Calculated properties

| Formula | Case | Functional | Remark | Workfunction [eV] |
|---|---|---|---|---|
| TiWSe3Te | 2D form, +0.75% biaxial strain in its plane | revPBE | doubtful | 5.35 |
| NiV2S5 | 2D form | PBEsol | - | 5.74 |
| WTaS4 | 2D form, +3% biaxial strain in its plane | PBEsol | - | 5.97 |
| WTaSe4 | 2D form, +1.5% biaxial strain in its plane | PBEsol | - | 5.40 |
| NbS2 | 2D form, +3% biaxial strain in its plane | PBEsol | - | 5.35 |
| TiHfSe6 | 2D form | PBE | doubtful | 5.11 |
| TaHf2S2Se4 | 2D form | PBEsol | - | 5.05 |
| In6GeSSe4 | 2D form | LDA | doubtful | 4.75 |
| TaO2 | 2D form | PBEsol | - | 5.20 |
| WTaTe4 | sheet, +1.5% biaxial strain in its plane | PBE | - | 4.83 |
| VS2 | 2D form | WC | - | 5.49 |
| MoVS3Te | sheet, -1.2% biaxial strain in its plane | PBEsol | doubtful | 5.84 |
| Nb2PdS6 | 2D form, -1% biaxial strain in its plane | rev-vdW-DF2 | - | 5.82 |
| WTe2 | 2D form | optB86b-vdW | - | 4.52 |
| ReWO6 | 2D form, +4.8% biaxial strain in its plane | PBE | doubtful | 5.82 |
| MoReNb2S8 | 2D form | PBE | - | 5.81 |